Crystal; Case; Theory; Shortest H–Ir interatomic distance [Å]; Bader charge of the H solute [e]; Expansion normal to the boundary relative to the clean boundary [Å]
H-doped Σ3 (112)[1-10] symmetric tilt grain boundary of fcc Ir; interstitially segregated, 2.76 solute atoms per square nanometre; r²SCAN; 1.76; -0.09; 0.05